crystal  space group  case  theory  remark  result  experiment
InAlS3  P63/mmc  -  PET-OMat-S (machine-learned potential)  -  bulk modulus 78 GPa  -
FeMnSSe  R3m  -  GGA-PBEsol  -  mean Fermi velocity 3.066 10⁵ m/s; largest spin moment on one atom 3.333 μB  -
MgCo3O4  P2/m  uniaxially strained by -2.4% along [010]  PET-OMat-S (machine-learned potential)  doubtful  energy relative to the unstrained cell 3.945 meV/atom; uniaxial stress, positive in tension -5.457 GPa  -
Pb2HfTiO6  Amm2  -  mBJ  -  calculated band gap 3.37 eV  -
Sb2CO5  Imm2  -  PBE+D3(BJ)  -  mean electron mass 0.57 electron masses  -
In2Ga3Sb5  R3m  -1% biaxial strain in the (0001) plane  WC  -  calculated band gap 0.00 eV  unstrained Ga0.6In0.4Sb (alloy, F-43m): band gap = 0.4 eV (polycrystal, 300 K, electrical and optical)
ordered Ba0.5Sr0.5HfO3  Fm-3m  -1% (111) biaxial strain  HSE06@PBE  -  calculated band gap 5.34 eV  -
LiAsCr4O8  I-4m2  +0.5% (001) biaxial strain  GGA-PBEsol  -  volume 10.4 Å³ per atom  -
Hf2Ge  I4/mcm  +1.5% (100) biaxial strain  GGA-PBEsol  -  density of states within about 0.2 eV of the Fermi level 0.420 states/eV per atom; energy relative to the unstrained cell 7.518 meV/atom; mean in-plane stress, positive in tension 4.190 GPa  -
Ba3HfTi2O9  Pmm2  -0.8% (001) biaxial strain  MACE-MPA-0 (machine-learned potential)  -  energy relative to the unstrained cell 1.714 meV/atom; mean in-plane stress, positive in tension -2.484 GPa  -
ordered BiBr1.5I1.5  -  freestanding sheet, in-plane uniaxial ε = +4.8%, ⊥ shortest lattice translation  r²SCAN  doubtful  ionization potential 7.06 eV  -
ordered GaP0.4As0.6  Imm2  uniaxially strained by -1% along [010]  GFN1-xTB (tight binding)  -  volume 23.2 Å³ per atom  -